Computed values

Within DFT (LDA), TaNbO₅ (Pm) (+0.8% (001) biaxial strain) (remark: doubtful) is found to have a conduction-band effective mass of 0.41 m0.